Calculated properties

[DFT-r2SCAN] tetragonal NdCrOS [P4/nmm]: crystal density = 5.94 g cm⁻³
[DFT-PBE] Ba3ClF5 [P21/m]: crystal density = 4.92 g cm⁻³, energy relative to the most stable decomposition products = 29 meV per atom, atomization energy per atom = 5.10 eV/atom
[DFT-r2SCAN] Sr2Mn3As2O2 [I4/mmm]: crystal density = 5.45 g cm⁻³, energy relative to the most stable decomposition products = -49 meV per atom, atomization energy per atom = 4.41 eV/atom, total DOS at the Fermi energy = 0.27 per eV per atom
[DFT-r2SCAN] tetragonal GdNi₂B₂C (gadolinium nickel borocarbide) [I4/mmm]: crystal density = 7.84 g cm⁻³, energy relative to the most stable decomposition products = -29 meV per atom, atomization energy per atom = 6.08 eV/atom, total DOS at the Fermi energy = 0.41 per eV per atom
[DFT-r2SCAN] tetragonal Mn₅Be₂P [I4/mcm]: crystal density = 5.74 g cm⁻³, energy relative to the most stable decomposition products = 71 meV per atom, atomization energy per atom = 3.62 eV/atom, total DOS at the Fermi energy = 0.32 per eV per atom
[DFT-r2SCAN] monoclinic AuSbTe [C2/c]: crystal density = 8.70 g cm⁻³, energy relative to the most stable decomposition products = -42 meV per atom, atomization energy per atom = 2.88 eV/atom
[r²SCAN+U+rVV10] orthorhombic KMnO₂ [Pmc2₁]: crystal density = 4.02 g cm⁻³
[DFT-PBE] monoclinic LiLaO₂ [P2₁/c]: crystal density = 5.54 g cm⁻³, energy relative to the most stable decomposition products = 24 meV per atom, atomization energy per atom = 5.83 eV/atom